First-principles data

The step along [1-10] on the (110) surface of Ir in Fm-3m (unreconstructed, one layer high, from the vicinal (3 3 -1) surface with terraces 5.8 Å wide, for the Ir atom with 9 neighbours within 3.25 Å) was studied in DFT-PBEsol, where its displacement u⊥ from the bulk lattice site (normal to the vicinal plane, positive outwards) equals -0.07 Å, its average relative bond-length change Δd/d_bulk equals -1.6 % and its occupied d-band center relative to the Fermi level equals -3.38 eV. InGaZnO4 in the R3m structure with 25% Ti occupancy of the Zn positions (dopant density 3.1×10²¹ cm⁻³) (ordered uncharged dopants of point symmetry m, crystal with separate gallium and zinc layers, r2SCAN-optimized lattice of the undoped material, spin-orbit effects ignored) was studied in LAK on r2SCAN geometries (remark: not checked against measurements; another form is close in energy, and other methods may prefer it), where its total magnetization per dopant atom equals 1.01 μ_B, its site-projected magnetic moment of Ti equals 0.88 μ_B and its spin moment on the atoms adjacent to Ti equals -0.01 μ_B. Within r2SCAN+rVV10, the reaction Ge-Se + HCl → Ge-Cl + H-Se of one molecule with one Ge-Se bond in amorphous GeSe2 network (attack on the Ge of an GeSe2 unit at one 2.44 Å bond chosen for a low saddle point, leaving Se shared by 2 Ge with a bridging angle of 94°) (remark: this method missed its lab check on reaction energies; a learned potential made the glass; the attacked bond doesn't fully break) is found to have a ΔG_rxn (25 °C, each gas at 1 bar) of 0.34 eV, a ΔG_rxn (400 °C, each gas at 1 bar) of 0.84 eV and a ΔG_rxn (900 °C, each gas at 1 bar) of 1.47 eV. the Br adatom defect in free-standing monolayer MoSe2 (2H phase) was studied in dielectric-dependent range-separated hybrid r2SCAN, where its highest thermodynamically stable charge state equals 1 e and its smallest stable q (signed) equals -1 e. An O atom (of a hydroxyl; neighbours Zn at 1.99 Å (which has 4 O), In at 2.23 Å (6 O), In at 2.35 Å (5 O); H at 0.980 Å; 0.98 Å from the defect) at interstitial H (charge -1; as a hydroxyl; nearest metals Zn at 2.2 Å, Zn at 2.2 Å, Zn at 2.6 Å, In at 2.7 Å and In at 2.9 Å) in amorphous indium-zinc oxide (1:2 In:Zn) was studied in LAK on r2SCAN geometries (remark: such values missed their lab check; a learned potential made the glass; it may ionize in a larger cell; metals trap two of the electrons, and in HSE06 such forms are almost never as stable as charge +1), where its oxygen-17 quadrupolar coupling C_Q equals -5.87 MHz and its quadrupolar asymmetry parameter ηQ equals 0.24. The vacancy-H pair (V_O–H_i) in cubic Sc2O3 (defect charge 0, C1 point symmetry) was studied in DFT-r2SCAN (remark: the H fills the vacancy), where its mean H–Sc distance (defect H to 2 Sc neighbours) equals 2.105 Å and its net spin magnetic moment equals 1 μ_B. Within DFT (LDA), rocksalt-structured AlN with 25% of its cation sites taken by Zn and 8.33% by Mo (stress-free, Al32Zn12Mo4N48 SQS supercell, one configuration) (remark: the same calculation in r2SCAN+rVV10 missed its lab check; an electronic state is unsure; a structure has almost no gap, so the k-mesh may be too coarse) is found to have a ΔE relative to wurtzite of 229.3 meV per formula unit. decomposition of Zr(C2H5)I3* to ZrI3* + C2H5* on D0₂₃-structured (I4/mmm) ZrAl3(110) with Al termination was studied in rev-vdW-DF2 (remark: this method puts whole depositions too far uphill), where its energy change of the surface reaction, each species adsorbed on its own equals 0.25 eV. The W interstitial (W_i) in Bi3SbTe6 in R-3m (ordered alloy) was studied in r2SCAN+rVV10 (remark: this charge state isn't settled), where its distance between W and its nearest neighbor Sb in the +1 charge state equals 2.70 Å and its distance between W and its nearest neighbor Sb in the 0 charge state equals 2.68 Å. Within LDA on PBEsol geometries, randomly placed Sn atoms on Al sites in Al in Fm-3m (25.0 per 100 lattice sites) (remark: the lattice partly rebuilt itself on relaxing; a cell changed shape, which a film might not allow) is found to have a N(EF) of 0.44 states/(eV atom). Within rev-vdW-DF2, CH3OH* → CH2OH* + H* on Ru(10-15) precovered with 5.9 C2H5/nm² (1.35 nm² surface supercell) (remark: this method missed its lab check on clean surfaces' barriers; the layer rearranges into a higher form than its reference, and a lower one may exist; the layer rearranges into a lower form than its reference; the layer has a lower arrangement that the search missed; the barrier may be too high, as the path starts above the reactants' lowest state; the search may have missed a lower arrangement of the layer) is found to have an ETS − E(separately adsorbed products) of 1.11 eV. the elementary step CH2CCHCHCHCCH* + * → CHCCHCHCHCCH* + H* on Rh(100) was studied in harmonic transition-state theory on optB88-vdW//rev-vdW-DF2 (remark: the same calculation in rev-vdW-DF2 missed its lab check on barriers), where its log10 of the forward rate constant in s⁻¹ at 200 °C equals 10.7, its log10 of the forward rate constant in s⁻¹ at 300 °C equals 11.1, its log10 of the forward rate constant in s⁻¹ at 400 °C equals 11.4, its log10(k_rev/s⁻¹) at 300 °C, per site at unit coverages equals 6.8 and its log10 of the reactive sticking probability at 300 °C equals 0.0. Within rev-vdW-DF2, the activated complex for sulfur diffusion into the (110) face of RhAl terminated by aluminum and rhodium (1.3 S atoms/nm², between the most stable surface site and the most stable site 2.15–4.3 Å below the surface) (remark: the saddle leads to a state with a displaced host atom) is found to have a h_S above the clean-surface top atomic plane of -2.73 Å, a r(S–nearest Al) of 2.16 Å, a r(S–nearest Rh) of 2.17 Å and a S Bader charge of -1.16 e. Within rev-vdW-DF2, atomic Si adsorbed on Si-terminated Mo3Si(110) precovered with 4.4 Cl per nm² (1.35 nm² surface supercell) is found to have a shortest bond between an Si atom of the adsorbate and an Si atom of the surface of 2.39 Å and a d_min(Si–Mo), adsorbate Si to surface Mo of 2.51 Å. An In atom (with a share of the trapped electrons; neighbours O at 2.19, 2.19, 2.27, 2.36 and 2.40 Å; nearest metal Ga at 2.74 Å; 2.23 Å from the defect) at an O vacancy holding one H (charge -1; as H on metal; the missing O was bonded to 1 In and 2 Ga; nearest metals Ga at 1.7 Å, Ga at 1.9 Å, In at 2.2 Å, In at 3.2 Å and Ga at 3.5 Å) in amorphous indium-gallium oxide (1:2 In:Ga) was studied in DFT-r2SCAN (remark: such values missed their lab check, which had only other elements; a learned potential made the glass; the structure isn't a minimum in HSE06; metals trap two of the electrons, and in HSE06 such forms are almost never as stable as charge +1), where its ¹¹⁵In NMR quadrupolar coupling parameter C_Q equals -125 MHz and its quadrupolar asymmetry parameter ηQ equals 0.59. Within G₀W₀@r2SCAN + r2SCAN relaxation energies, the C interstitial (C_i) in InAl3P4 in P-43m (ordered alloy) (remark: a lower state may be missing; a charge may not be stable; the host's gap may be too narrow; not converged with the cell's size; not checked against measurements) is found to have an E(+/2+) - E_VBM of 0.41 eV, an E(0/+) - E_VBM of 1.51 eV and an acceptor ionization energy (-/0) of 1.85 eV.